DFT results

- GaAl2Sb3 (P3m1): HSE06@PBE theoretical bandgap energy 1.13 eV
- InAl3P2As2 (R3m), -2.25% (0001) biaxial strain: PBE theoretical bandgap energy 1.21 eV